Calculated properties

| crystal | system | theory | remark | ground-state Bader charge of Zr [e] | net Bader charge of the core-ionized zirconium atom, core-hole charge included [e] | range of initial-state Zr 3d5/2 core-level shifts among like atoms (max − min) [eV] |
|---|---|---|---|---|---|---|
| bare monoclinic ZrO2(-111) | surface Zr atom (bonded to 6 O, and to N of the adsorbate; 0.9 Å below the adsorbate-free surface's top heavy atom; one of 3 alike) beside reacted Zr(NMe2)4 (split into C6H18N3Zr (on O and Zr) and C2H6N (on Zr)), coverage 0.75 per nm² | r²SCAN on r²SCAN+rVV10 geometries | other products may be lower | 2.61 | 2.63 | 0.25 |